| crystal | symmetry | system | theory | remark | result |
|---|---|---|---|---|---|
| bare (111)-oriented gold surface | - | surface Au atom (bonded to 9 Au, and to Si of the adsorbate; 0.1 Å above the adsorbate-free surface's top heavy atom) beside the adsorbed product of the step SiH2Cl2 → SiH2Cl* + Cl*, θ = 0.86 nm⁻² | r²SCAN+rVV10 | the real surface's full reconstruction is left out; the product may have lower forms | shortest Au–Au bond length 2.89 angstrom; longest Au-Au bond distance 3.00 angstrom; gold–silicon bond distance to the adsorbate 2.36 angstrom |
| copper (Cu) | #225 | (100) cleavage with Ti replacing Cu atoms at the fracture plane, Ti coverage 3.92 atoms nm⁻² or 1 per 4 primitive 1×1 cells, no net cell charge, cleavage through a 1.79 Å interlayer gap, Ti on the relaxed free surface after separation | DFT-r2SCAN | - | Ti Bader charge 1.20 e; closest Ti-Cu contact 2.558 angstrom; Ti height above the topmost host atom 0.30 angstrom; atomic magnetic moment of titanium 1.17 μB |
| Al1 N1 Ti2 | #194 | osmium diffusion via vacancies, occupying the Al lattice site, associated with a missing Al atom | RPBE on r²SCAN geometries | not checked against measurements | binding energy of the solute–vacancy pair (positive values mean binding) 0.05 eV |
| monoclinic ZrO2 | P21/c | Al on Zr's site next to N on O's site, charge +1, spin 1/2, on the O site with 3 Zr at a mean 2.09 Å, about C1 symmetry, nucleus: O with 3 Zr at 2.03 to 2.19 Å, 2.84 Å from the atom with the most spin | PBEsol on HSE06 geometries | this charge is never the stable one | ¹⁷O isotropic hyperfine coupling constant -5.84 MHz; electron–nuclear dipolar coupling constant T for ¹⁷O (A∥ = A$_{iso}$ + 2T) -3.89 MHz; quadrupolar coupling constant χ of oxygen-17 0.55 MHz; local spin population from Voronoi analysis 0.024 electrons |
| fluorine-covered rutile GeO$_{2}$(110) carrying 5.6 terminally bound and 5.6 bridge-bonded F per nm², onto which 3.7 HF per nm² have been adsorbed | - | periodic surface cell, 1.07 nm² in area | r²SCAN+rVV10 | a rebuilt layer, which a real surface needn't reach; from a provisional projection; sensitive to the slab's thickness | mean ICOHP of the intact back bonds to F, O before the modification (lifted surface Ge bonded to 1 F of the added atoms) -5.74 eV; mean ICOHP of the intact back bonds to F, O after the modification (lifted surface Ge bonded to 1 F of the added atoms) -5.39 eV |
| silicon carbide (SiC) | #216 | Nb_Si at the Si core of the Lomer edge dislocation, Burgers vector 1/2⟨110⟩, line along ⟨110⟩, glide plane (001), core structure: 5/7 ring, one defect per 12.3 Å of line | DFT-r2SCAN | this method missed its lab check in Si; the crystal between the cell's cores is strongly sheared | dislocation binding energy of the defect with charge +1, positive if attractive 1.51 eV |
| diamond cubic silicon | #227 | (Cr$_\text{i}$ + Sn$_\text{Si}$) complex, charge +1, spin 5/2, about C2v symmetry, nucleus: Cr with 9 Si at 2.48 to 2.78 Å and 1 Sn at 2.84 Å, part of the defect and with the most spin | DD-PBE0 on HSE06 geometries | - | local spin population from Voronoi analysis 3.716 electrons |
| a-InGaZnO (In:Ga:Zn = 1:4:1) | - | O atom (bonded to 1 In, 1 Ga and 1 Zn; 3.69 Å from the defect) at an O vacancy (charge 0; the missing O was bonded to 1 In, 1 Ga and 1 Zn; nearest metals Ga at 1.5 Å, In at 1.8 Å, Zn at 2.5 Å, Ga at 3.3 Å and Ga at 3.5 Å) | LAK on r²SCAN geometries | such values missed their lab check; a learned potential made the glass | ¹⁷O C_Q 4.72 MHz |
| the reaction Ir(EtCp)(cod)* + O* → Ir(cyclo[CH2CH2CHCHCH2CHCHCH])(EtCp)* + OH* on Ir(100) | - | cod: 1,5-cyclooctadiene | rev-vdW-DF2 | this method missed its lab check | activation energy relative to the separately adsorbed reactants 1.06 eV |
| bare (110)-oriented tantalum surface | - | ordered monolayer of the phosphonic acid C2H7O3P (R-PO(OH)2 → RPO3H* + ½ H2, R = ethyl), molecules packed at 5.21 per nm², 2 to a cell | rev-vdW-DF2 | this kind of calculation missed its lab check | d$_{SAM}$ (top uncoated-surface atom to top adsorbate atom, excl. H) 5.5 angstrom |
| amorphous SiO2 with 2.1 OSiMe3 and 2.1 OH per nm² | - | O atom (in O2; bonded to O, and to C of the surface) of reacted O2 (turned into CH3O2 (with CH3 from the slab, on Si)), coverage 0.69 per nm² | r²SCAN ΔSCF on r²SCAN+rVV10 geometries | not checked against measurements; one small patch, and a learned potential made the glass; the surface is metastable, as it has a lower form; other products may be lower | initial-state term of ΔE$_{B}$(O 1s) relative to O attached to 2 H in H$_{2}$O gas 1.43 eV |
| gas-phase dissociative ionization e⁻ + SbH2(OtBu) → SbH2⁺ + OtBu + 2 e⁻ | - | - | r²SCAN-D4//ωB97X-D3(BJ) | not checked against measurements | thermochemical reaction threshold ΔE(0 K) 11.40 eV |
| intermediate II of the aqueous-phase, H$_{3}$PO$_{4}$-assisted hydrolysis of Si–N in Si(NH$_{2}$)$_{3}$–NHSi(CH$_{3}$)$_{3}$ (SiCN cluster) | - | 3 further explicit waters, etchant at 1 mol/L, associative path; at this point: adduct | B3LYP-D4/C-PCM | - | Si-N bond distance (bond to the leaving group) 1.976 angstrom; angle between the newly formed bond and the leaving-group bond 88 deg |
| reaction Ni(iPr-dad)2* → Ni(iPr-dad)* + iPr-dad* on Ni/Si-terminated NiSi(111) precovered with 3.9 CH3 per nm² | - | 1.54 nm² cell, iPr-dad: 1,4-diisopropyl-1,4-diazabutadiene | RPBE//rev-vdW-DF2 | DFT didn't follow the whole path | transition-state energy referenced to the vapour-phase reactant 3.49 eV |
| Ru diffusion along the coincident-site Rh(111)/Si$_{3}$N$_{4}$(0001) heterointerface (β-Si$_{3}$N$_{4}$) | - | 25:3 lattice match, 30° rotation, strains of 2% and 2% in Si$_{3}$N$_{4}$ | DFT-r2SCAN | this method missed its lab check; an idealized interface | Ru–V pair migration energy along [$\bar{1}$01] (Rh sites) 2.41 eV; Ru–V pair migration energy along [1$\bar{2}$1] (Rh sites) 2.41 eV; Ru interstitial(cy) migration barrier along [$\bar{1}$01] 2.61 eV; Ru interstitial(cy) migration barrier along [1$\bar{2}$1] 2.61 eV |
| amorphous InGaZnO4 | - | reaction Ga-O + CH3OH → Ga-OCH3 + H-O of one molecule with one Ga-O bond, at one 1.91 Å bond picked for a low transition state, with the attacked Ga bonded to 5 O, and the leaving O to 2 Ga and 1 In at angles of 104° and 105° to the bond, before the molecule comes | r²SCAN+rVV10 | a learned potential made the glass | QTAIM charge of the attacked Ga center 1.94 e; QTAIM charge of the leaving O atom -1.28 e |
| ruthenium aluminide (RuAl) | #221 | I$_\text{i}$, most stable configuration, I on the site of a displaced Al atom, 8 Ru and 5 Al neighboring I, host Al left off lattice positions | DFT-r2SCAN | - | closest I-Ru contact 2.53 angstrom; closest I-Al contact 3.05 angstrom; I offset from the closest perfect-lattice Al position (a vacancy) 0.07 angstrom |
| (0001) surface of hexagonal La$_{2}$O$_{3}$, initially bare, after adsorbing 5.8 HCl per square nanometre | - | removal of one surface atom as H2O(g), periodic surface cell, 1.20 nm² in area | rev-vdW-DF2//r²SCAN+rVV10 | not checked against measurements; a rebuilt layer, which a real surface needn't reach; an upper bound | energy cost of removal at the easiest site found, with any ligands abstracted from the surface 1.28 eV |
| amorphous ternary oxide containing gallium and zinc in a mole ratio of 1 to 1 | - | O atom (bonded to 1 Ga and 3 Zn at 1.85 to 2.08 Å), quenched structure 8, no defects | LAK on r²SCAN geometries | such values missed their lab check; a learned potential made the glass | ¹⁷O C_Q -3.12 MHz |
| a-InGaZnO (In:Ga:Zn = 3:2:1) | - | In atom (bonded to 6 O at 2.06 to 2.41 Å) (the lower in coupling of 2 such), quenched structure 4, no defects | r²SCAN with semicore states | such values missed their lab check, which had only other elements; a learned potential made the glass | ¹¹⁵In NMR quadrupolar coupling parameter C_Q -316 MHz |
| amorphous In-Ga-Zn oxide (In:Ga:Zn = 1:1:2) | - | metal with a share of the trapped electrons at an O vacancy holding one H (charge -1; with two electrons trapped on metals) | HSE06 ΔSCF on r²SCAN geometries | not checked against measurements; a learned potential made the glass; some sites may ionize in a larger cell; some sites include a lasting rearrangement of the glass; most sites are probably less stable than at charge +1 | intersite spread in the chemical shift of the Ga 2p photoelectron binding energy (1σ, restricted to the 12 sites where that atom is Ga) 0.29 eV; intersite spread in the chemical shift of the In 3d photoelectron binding energy (1σ, restricted to the 23 sites where that atom is In) 0.29 eV |
| amorphous ternary oxide containing indium and zinc in a mole ratio of 1 to 1 | - | metal with a share of the trapped electrons at an O vacancy (charge 0) | HSE06 on r²SCAN geometries | such values missed their lab check; a learned potential made the glass; some sites may ionize in a larger cell; some sites include a lasting rearrangement of the glass | mean absolute ⁶⁷Zn quadrupolar coupling constant C_Q over 10 sites where that atom is Zn 27.1 MHz; unsigned ⁶⁷Zn QCC (C_Q), min. over 10 Zn sites 4.1 MHz; unsigned ⁶⁷Zn QCC (C_Q), max. over 10 Zn sites 56.1 MHz; ⁶⁷Zn NQCC (C_Q) magnitude scatter (1σ, N = 10 Zn sites) 16.4 MHz |
| polar orthorhombic hafnium oxide | #29 | (C$_\text{O}$ + C$_\text{O}$) complex, charge -1, at a 4-fold site of O, C1 symmetry, local vibrational mode: the highest of 2, mainly a stretch of C-C | RPBE at r²SCAN's lattice | its lab check passed, but had no case like this | vibrational frequency in the harmonic approximation 1064 cm-1 |
| reaction SiH3CH3* → CH3* + SiH3* on Si-terminated TaSi2(10-12) precovered with 7.9 CH3 per nm² | - | slab area 1.53 × 10⁻¹⁴ cm² per cell | rev-vdW-DF2 | the layer has a lower arrangement that the search missed; the barrier may be too high, as the path starts above the reactants' lowest state; the surface itself rearranges; counts from the reactant's rearranged layer; the top may be too high, as its layer is in a higher form than the reactant's; further bonds break past the saddle | C-Si bond length in the transition state (breaking bond) 2.22 angstrom; magnitude of the TS imaginary frequency with the slab atoms held fixed 248 cm-1; q$_{Bader}$(ads) at the TS -0.64 e; ZPE(TS) − ZPE(reactant state) -0.04 eV |
| formation of acac* and Si(CH$_{3}$)$_{3}$* from Si(CH$_{3}$)$_{3}$(OC(CH$_{3}$)(CHC(CH$_{3}$)(O)))* on the (111) surface of platinum | - | acac: acetylacetonate | harmonic transition-state theory on RPBE//rev-vdW-DF2 | the reactant is unbound in this method, so this means little | log10 of the rate constant of the forward reaction in s⁻¹ at 200 °C -6.4; log10 of the rate constant of the forward reaction in s⁻¹ at 300 °C -3.3; log10 of the rate constant of the forward reaction in s⁻¹ at 400 °C -1.1 |
| amorphous In-Ga oxide (In:Ga = 2:1) | - | O atom (bonded to 4 In; 3.47 Å from the defect) at interstitial H (charge -1; as a hydroxyl; nearest metals In at 2.6 Å, In at 2.8 Å, In at 2.8 Å, In at 2.8 Å and Ga at 2.8 Å) | DFT-r2SCAN | not checked against measurements; a learned potential made the glass; metals trap two of the electrons, and in HSE06 such forms are almost never as stable as charge +1; includes a lasting rearrangement of the glass; without the cell's charged background, about 0.2 eV higher per unit of positive charge; with the core hole its sign may differ | initial-state contribution to the O 1s binding energy shift from the average over O atoms in the defect-free film -0.21 eV; O 1s binding energy shift in the initial-state approximation, relative to the same atom without the defect -0.67 eV |
| Langmuir–Hinshelwood step between Rh(hfac)* and H* forming Rh* and Hhfac* on Rh(100) | - | Hhfac: hexafluoroacetylacetone (enol), hfac: hexafluoroacetylacetonate | RPBE//rev-vdW-DF2 | a bond is so stretched that an adsorbate may be little more than its pieces | activation energy relative to the separately adsorbed reactants 1.18 eV |
| Au1 Cu1 | #123 | decohesion between adjacent (100) planes, L1₀ structure | DFT-r2SCAN | this method missed its lab check; leaves out plastic flow and lattice trapping | ideally brittle (Griffith) mode I toughness, minimised over crack front orientation 0.447 MPa m^0.5; highest mode-I Griffith critical stress intensity K$_{G}$ among all crack-front directions 0.512 MPa m^0.5 |
| gaseous Zn(OH)(dmap) | - | name: (1-dimethylamino-2-propoxo)(hydroxo)zinc | binary-encounter-Bethe (BEB) theory on G0W0 levels//ωB97X-D3(BJ) | not checked against measurements | energy of the electron-impact ionisation cross-section maximum 86 eV |
| one Ca atom on a free-standing 1H-MoTe$_{2}$ sheet with an O impurity on one Te site of the upper surface | - | - | RPBE on r²SCAN+rVV10 geometries | not checked against measurements | activation energy for passing through the sheet from above, starting from the landing site 3.32 eV; penetration barrier from below, relative to the landing site 1.93 eV |
| reaction Ru(cyclo[C(C(CH3)2)CHCHC(CH3)CHCH])(chd)* → Ru(chd)* + cyclo[C(C(CH3)2)CHCHC(CH3)CHCH]* on Ru(10-11) | - | chd: 1,3-cyclohexadiene | optB88-vdW//rev-vdW-DF2 | this method puts whole depositions too far uphill; an adsorbate's ring lies on the surface, and has nearly left its metal | reaction energy with each species adsorbed separately -0.47 eV |
| bare WC(0001), ending in W | - | ordered monolayer of the amine C8H19N (R-NH2 → RNH2*, R = octyl), molecules packed at 3.9 per nm², 2 to a cell | rev-vdW-DF2 | - | number of gauche defects in the tails 0 per cell; avg. no. of bonds to substrate 1 per molecule; mean bond length between adsorbate N and surface W 2.33 angstrom |